{"compound": "ordered Sn0.6Si0.2Ge0.2", "space_group": "#160", "method": "r2SCAN", "mixing energy relative to Sn3Ge2 and Sn3Si2 in the R3m structure [meV per atom]": 2.950}